DFT results

crystal	space group	method	remark	result
Sr$_{2}$Mg$_{3}$In$_{2}$	C2/m	r²SCAN	metallic, and in good metals electrons carry most of the heat	bulk over shear modulus 1.78; longitudinal sound speed 3.88 km/s; transverse sound speed 2.20 km/s; mean sound speed 2.45 km/s; Debye temperature 235 K; minimum lattice thermal conductivity 0.48 W/(m K)
Hf$_{2}$CuZn	Fm$\bar{3}$m	r²SCAN	-	sizes of spin moments (with spin-orbit coupling, Hf) 0.26 μB; net spin moment (with spin-orbit coupling) 0.99 μB per formula unit
Ce$_{3}$Au$_{3}$Bi$_{4}$	I$\bar{4}$3d	HSE06	-	calculated least direct gap 0.83 eV
HfRhCu$_{2}$	I4/mmm	r²SCAN	-	volume 14.2 Å³/atom
K$_{2}$Mn$_{3}$V$_{2}$O$_{8}$(OH)$_{2}$	C2/m	r2SCAN+U	-	electrons per atom (filled shells, O 2p) 5.0; band centre from the valence band top (filled shells, O 2p) -3.73 eV; electrons per atom (filled shells, H 1s) 0.3; band centre from the valence band top (filled shells, H 1s) -7.38 eV
AgMnS$_{2}$	Cm	r²SCAN	-	formation energy -0.60 eV/atom
Ba$_{2}$CuGa$_{3}$Al$_{4}$	P$\bar{4}$m2	r²SCAN	-	mean Bader charge (Ba) 1.16 e; mean Bader charge (Cu) -0.96 e; mean Bader charge (Ga) -1.44 e; mean Bader charge (Al) 0.74 e
Pt2ZnAl	I4/mmm	r²SCAN	-	width of hyperbolic range 0.00 eV; mean interband ε2 from 800 to 2500 nm 13